Calculated properties

At the harmonic transition-state theory on RPBE//rev-vdW-DF2 level, the reaction CH3OH* → CH2OH* + H* on Rh(111) precovered with 9.9 CO per nm² (1.01 nm² cell) (remark: the barrier may be too high, as the path starts above the reactants' lowest state; the reactant is unbound in this method, so this means little) shows a log10 of the rate constant of the forward reaction in s⁻¹ at 200 °C of 5.0, a log10 of the rate constant of the forward reaction in s⁻¹ at 300 °C of 6.4 and a log10 of the rate constant of the forward reaction in s⁻¹ at 400 °C of 7.4.

At the HSE06 + Boltzmann transport with a constant relaxation time level, CaPb (space group P4/mmm) (relaxed using the r2SCAN functional) (remark: the same calculation in r2SCAN missed its lab check on Hall coefficients for a constant mean free path; the lattice has imaginary phonons at 295 K in one or more functionals; the mean Hall coefficient's sign depends on the scattering that is assumed; so anisotropic that a polycrystal's value can lie far from the mean) shows an ordinary Hall effect (OHE) coefficient in a weak a-axis magnetic field at 295 K (negative for electrons) of 0.464 ×10⁻¹⁰ m³/C, an ordinary part of the weak-field Hall coefficient at 295 K for H//c (RH < 0 if electron-like) of -0.407 ×10⁻¹⁰ m³/C and a direction-averaged ordinary low-field Hall coefficient RH at 295 K (negative for electrons) of 0.174 ×10⁻¹⁰ m³/C.

According to PBEsol ΔSCF on r2SCAN+rVV10 geometries, a C atom (bonded to 3 H and C; C-C 1.52 Å; one of 3 alike) of intact adsorbed W(NtBu)2(NMe2)2 on clean α-Al₂O₃(0001) (surface coverage 0.73 nm⁻²) (remark: its lab check passed, but had no case like this) has a C 1s BE (vs. E_vac of the adsorbate-free surface, one-point calibration to experiment) of 290.15 eV.

At the ωB97M-V//ωB97X-D3(BJ) (ωB97X-V for some structures) level, the gas-phase protolysis Ru(C2H5)Cp(CO)2 + HCl → Ru(C2H5)Cl(CO)2 + CpH shows an Eckart-barrier tunneling enhancement factor at the highest saddle point at 100 °C of 1, an Eckart-barrier tunneling enhancement factor at the highest saddle point at 200 °C of 1, an Eckart-barrier tunneling enhancement factor at the highest saddle point at 300 °C of 1 and an Eckart-barrier tunneling enhancement factor at the highest saddle point at 400 °C of 1.

According to ωB97M-V/SMD//B3LYP-D4, the third intermediate in the aqueous cleavage of the Si-O bond of SiF3-OSi(NH2)3 (a cluster model of silicon oxynitride) by HF with H3O⁺ (3 further explicit waters, etchant at 1 mol/L, its parts already together, associative path; at this point: adduct) has a Wiberg index of the scissile Si–O bond to the leaving group of 0.47, an IAO partial charge of the central Si of 1.96 e and an IAO charge on the leaving O of -0.99 e.

At the RPBE level, GaAs (space group F-43m) (in uniaxial strain normal to (110), lateral lattice held) shows a true axial stress σt under 1.2% tensile strain of 1.31 GPa, a true axial stress σt under 3% tensile strain of 3.08 GPa, a true axial stress σt under 6% tensile strain of 5.60 GPa, a true axial stress σt under 9% tensile strain of 7.56 GPa, a true axial stress σt under 12% tensile strain of 9.02 GPa and a true axial stress σt under 15% tensile strain of 10.1 GPa.

At the PBEsol ΔSCF on r2SCAN+rVV10 geometries level, a surface Cu atom (bonded to 9 Cu, and to Si of the adsorbate; level with the adsorbate-free surface's top heavy atom; Cu-Cu 2.49 to 2.56 Å, Cu-adsorbate Si 2.33 Å) beside reacted SiH3(NiPr2) (split into C6H16NSi (on Cu) and H (on Cu)) on bare Cu(111) (coverage 1.14 per nm²) (remark: its lab check passed, but had no case like this; other products may be lower) shows a Cu 2p3/2 binding energy (referenced to the Fermi level, calibrated to one measured line) of 933.06 eV and a binding energy offset of the copper 2p3/2 photoemission peak from the substrate's own peak of 0.25 eV.

At the HSE06 hybrid DFT level, N on O's site in amorphous In-Ga-Zn oxide (In:Ga:Zn = 3:1:2) (at an O site originally bonded to Ga at 1.85 Å, Zn at 2.02 Å, Zn at 2.05 Å, In at 2.11 Å) (remark: a learned potential made the glass; not checked against measurements, and a related check on crystals missed; one site in one model; includes a lasting rearrangement of the glass) shows an ε(+/-) − Ev of 1.72 eV.

At the r2SCAN meta-GGA level, an O atom (bonded to 2 In and 1 Ga; 3.44 Å from the defect) at an O vacancy holding one H (charge -1; as H on metal; the missing O was bonded to 2 In and 1 Ga; nearest metals Ga at 1.7 Å, In at 2.1 Å, Zn at 2.7 Å, In at 3.4 Å and Zn at 3.5 Å) in amorphous indium gallium zinc oxide with an atomic ratio of In:Ga:Zn = 4:2:3 (remark: not checked against measurements; a learned potential made the glass; it may ionize in a larger cell; metals trap two of the electrons, and in HSE06 such forms are almost never as stable as charge +1; includes a lasting rearrangement of the glass; without the cell's charged background, about 0.2 eV higher per unit of positive charge; with the core hole its sign may differ) shows an initial-state O 1s core-level binding energy shift relative to the O average in the defect-free film of -0.39 eV and a defect-induced initial-state shift in the O 1s binding energy of the same atom of -0.04 eV.

At the transition-state theory on rev-vdW-DF2//r2SCAN+rVV10 level, the reaction N-H* + BCl3 → N-BCl2* + HCl on amorphous Si2N2O with 1.7 NH2, 3.4 OH and 3.4 NH per nm² (1.18 nm² cell, gas at 10 Pa) (remark: this method missed its lab check on sticking probabilities; includes a surface proton's move; its edge-sharing tetrahedra may be unusually reactive; one patch of a glass that a learned potential made; the slab has a lower form; with estimated vibrations) shows an Arrhenius activation energy at 250 °C, relative to the adsorbed state of 0.64 eV and a log k (base 10, k in s⁻¹) for the surface reaction from the adsorbed state at 250 °C of 7.1.

According to r2SCAN on r2SCAN+rVV10 geometries, an O atom (in C4H12HfO4; bonded to C and Hf; O-C 1.40 Å, O-Hf 1.95 Å) of reacted Hf(OMe)4 (inserted into a surface Ge-Si bond) on H-terminated Si₀.₅Ge₀.₅(100)-(2×1) (one H per dimer atom) (surface coverage 0.82 nm⁻²) (remark: one random arrangement of the alloy; other products may be lower) has a ground-state q_Bader(O) of -1.22 e, a Bader charge on O in the core-hole state, including the charge of the hole of -0.71 e and an extra electrons in the adsorbate's Bader volumes with the core hole relative to the ground state (overestimate of charge transfer) of 0.23.

According to a collision-limit estimate on r2SCAN-D4//PBE0-D3(BJ), the gas-phase reaction SiMe3(NC4H8) → SiMe2(NC4H8) + Me (NC4H8: pyrrolidino) (remark: not checked against measurements) has a log₁₀ of the upper-bound high-pressure-limit rate coefficient in s⁻¹ at 200 °C of -19.7, a log₁₀ of the upper-bound high-pressure-limit rate coefficient in s⁻¹ at 300 °C of -13.1 and a log₁₀ of the upper-bound high-pressure-limit rate coefficient in s⁻¹ at 400 °C of -8.4.

According to HSE06 (relaxed in HSE06), an interstitial O2 molecule in amorphous In-Zn oxide (In:Zn = 5:1) (remark: a learned potential made the glass; not checked against measurements, and a related check on crystals missed) has a standard deviation over sites beside voids of the effective correlation energy U of 0.39 eV.

According to RPBE//rev-vdW-DF2, BH2 adsorbed on Ir(111) precovered with 21.3 B per nm² (1.03 nm² cell) (remark: the same calculation in rev-vdW-DF2 missed its lab check on clean surfaces; the search may have missed a lower arrangement of the layer) has a reaction energy of formation from gaseous BH₃ and gaseous H₂ of -1.85 eV and a change in adsorption energy relative to the clean surface (positive = weaker binding) of -0.10 eV.

At the r2SCAN+rVV10 level, the initially clean, siloxane-terminated α-quartz SiO₂(0001) surface after adsorption of 7.0 HBr molecules per nm² (1.44 nm² surface cell) (remark: a rebuilt layer, which a real surface needn't reach; from a provisional projection) shows a H-O ICOHP (avg.), added H attached to 1 O of -8.65 eV and an avg. H-O bond order from ICOBI, added H on 1 O of 0.71.

At the HSE06-D3//r2SCAN+rVV10 level, aniline adsorbed on bare bixbyite Y2O3(111) (coverage 0.52 × 10¹⁴ cm⁻², molecular state) shows an Ead (negative values indicate attraction to the surface) of -1.92 eV.

According to r2SCAN meta-GGA, an O atom (bonded to 2 In and 1 Ga at 1.78 to 2.14 Å) in indium gallium oxide (amorphous, 3 In per 1 Ga) (quenched, defect-free, sample ID 3) (remark: such values missed their lab check; a learned potential made the glass) has a ¹⁷O C_Q of 4.57 MHz and an asymmetry ηQ of the quadrupole coupling tensor of 0.74.

According to r2SCAN+rVV10, trimethylaluminium adsorbed on a full inhibitor layer of butanethiol (bound by BuSH → C4H9S* + ½ H2; 5.7 per nm²) on clean Ru(0001) (1.57 nm² supercell) has a minimum Al(molecule)–H(inhibitor) distance of 2.41 Å, a height of the precursor Al atom above the topmost heavy atom of the undisturbed layer of 2.3 Å and a q_Bader of the adsorbed molecule of 0.01 e.

According to rev-vdW-DF2, HCHO adsorbed on Al/Ni-terminated NiAl(110) (remark: this method missed its lab check) has an adsorption energy, with more negative values meaning stronger binding of -1.22 eV and a ΔE_form with CH₄, H₂O and H₂ gases as the energy reference of 1.12 eV.

According to r2SCAN-D4//ωB97X-D3(BJ), the gas-phase ion-pair formation e⁻ + InMe(NMe3) → InMe⁻ + NMe3⁺ + e⁻ (remark: not checked against measurements) has a thermochemical onset at 0 K of 7.67 eV.

According to PBEsol ΔSCF on r2SCAN+rVV10 geometries, a Si atom (in C3H9Si; bonded to 3 C, and to Si of the surface) of reacted SiMe3F (split into C3H9Si (on Si) and F (on Si)) on bare (010) surface of NiSi (space group Pnma, b < a and b < c) (surface coverage 0.89 nm⁻²) (remark: its lab check passed, but had no case like this; the thin slab distorts; the surface is metastable, as it has a lower form; other products may be lower) has a Si 2p3/2 binding energy (referenced to the Fermi level, calibrated to one measured line) of 99.52 eV and a binding energy offset of the silicon 2p3/2 photoemission peak from the substrate's own peak of -0.25 eV.

At the DFT (PBEsol) level, polar orthorhombic (Pca21) HfO₂ with Lu on 12.5% of the cation sites and Nb on 12.5% of the cation sites (stress-free, one SQS (Hf₂₄Lu₄Nb₄O₆₄), homogeneous switching, polar layers become spacers and spacers become polar) (remark: the same calculation in r2SCAN+rVV10 missed its lab check; another path to the same state is lower; real films switch at far lower fields) shows an Ec,int from the path's maximum slope, forward direction of 12.8 MV/cm and an intrinsic Ec from the steepest slope of the path (backward) of 14.0 MV/cm.

According to LC-ωPBE-D3(BJ)/SMD//B3LYP-D4 with no outer waters, the formation of [VF(H₂O)₅]²⁺ from [V(H₂O)₆]³⁺ and F⁻ in aqueous solution with release of H₂O (remark: the same calculation in ωB97M-V/SMD missed its lab check; the method's mean absolute error on like measurements is 8.8 log units) has a log10 of the stability constant at 25 °C of 25.3.

At the r2SCAN meta-GGA level, Al at the coincidence interface of Cu(111) with C-terminated 3C-SiC(-1-1-1) (substituting on the most compressed Cu site, one solute atom per 0.72 nm², matched at 13:9 surface cells, rotated by 13.9°, SiC strained by -1.4% and -1.4%) (remark: not checked against measurements; an idealized interface, with no sites tried inside the SiC) shows an E_seg relative to a substitutional site in bulk Cu (negative if bound) of -0.25 eV.